Calculated properties

compound	space group	theory	vibrational free energy (50 K) [meV/atom]	vibrational free energy (100 K) [meV/atom]	vibrational free energy (200 K) [meV/atom]	vibrational free energy (298 K) [meV/atom]	vibrational free energy (600 K) [meV/atom]	vibrational free energy (1000 K) [meV/atom]
intermetallic SrMgPt	Pnma, orthorhombic	r2SCAN meta-GGA	23	18	-8	-44	-200	-466
K2NiF4	I4/mmm	r2SCAN+U	40	38	23	-2	-119	-333
ytterbium gold antimonide (YbAuSb)	P6<sub>3</sub>mc, hexagonal	r2SCAN meta-GGA	13	4	-32	-79	-268	-579
MgGaVO4	P4122	r2SCAN+U	75	74	69	57	-14	-163
I<sub>2</sub>O<sub>5</sub>	P2<sub>1</sub>/c, monoclinic	r2SCAN+rVV10	62	60	47	26	-73	-261
strontium rhodium oxide (Sr<sub>2</sub>RhO<sub>4</sub>)	I4<sub>1</sub>/acd, tetragonal	r2SCAN meta-GGA	52	50	37	16	-87	-281
MgZnS2	I-42d	r2SCAN meta-GGA	43	40	26	2	-111	-320
α-Na<sub>2</sub>Si<sub>2</sub>O<sub>5</sub>	-	r2SCAN meta-GGA	85	84	75	60	-18	-174
Cu<sub>2</sub>CdGeTe<sub>2</sub>Se<sub>2</sub>	C2, monoclinic	r2SCAN+rVV10	24	17	-8	-44	-200	-467
barium neodymium ruthenium oxide (Ba<sub>2</sub>NdRuO<sub>6</sub>)	C2/m, monoclinic	r2SCAN meta-GGA	51	48	34	11	-99	-301
LiBeBO<sub>3</sub>	P-1, triclinic	r2SCAN meta-GGA	112	112	108	100	47	-73
BaLa2In2O7	P42/mnm	r2SCAN meta-GGA	49	46	32	9	-100	-303
KFe2Se3	Cmcm	r2SCAN meta-GGA	26	19	-6	-42	-197	-461
Mg2PN3	Cmc21	r2SCAN meta-GGA	95	94	90	80	20	-111
ZnSnGe<sub>2</sub>O<sub>6</sub>	C2/c, monoclinic	r2SCAN meta-GGA	66	63	51	31	-66	-250
rubidium thorium oxide (Rb<sub>4</sub>ThO<sub>4</sub>)	C2/m, monoclinic	r2SCAN meta-GGA	33	29	8	-23	-161	-402